Q: What does RPBE//rev-vdW-DF2 give for the elementary step CH2NC(CH3)NC* + * → CHNC(CH3)NC* + H* on Ru(0001) (remark: not checked against measurements)?
A: The reaction energy (each species adsorbed separately) is -0.25 eV.